Computed values

We ran r²SCAN-L on MoTaCN (Pmm2) and found that its formation energy is -0.74 eV/atom. We ran r²SCAN on YTiAl (P4/nmm) and found that its formation energy is -0.26 eV/atom. We ran r²SCAN on Li2SiSe3 (Imm2) (remark: without LO-TO splitting) and found that its top zone-centre optical mode is 482 cm-1. We ran TASK on magnesium lithium indium sulfide (Mg2LiInS4) (I-42m) and found that its effective mass of electrons is 0.54 mₑ. We ran DD-RSH-CAM on MgZrF6 (Fm-3m) and found that its calculated minimum direct band gap is 14.10 eV. We ran r²SCAN on the Ba-Ni-Ga compound BaNi2Ga2 (I4/mmm) and found that its bulk resistivity × MFP, c direction is 28.96 10⁻¹⁶ Ω m². We ran LDA on V3Ru (Immm) (remark: doubtful: it includes the strain energy of another functional's geometry) and found that its formation energy is -0.27 eV/atom. We ran HSE06+BSE on KMgVO4 (Cmcm) and found that its binding energy of the first direct exciton is 2.140 eV, its energy of the first bright exciton is 3.409 eV and its 589 nm refractive index with excitonic contributions included is 1.941.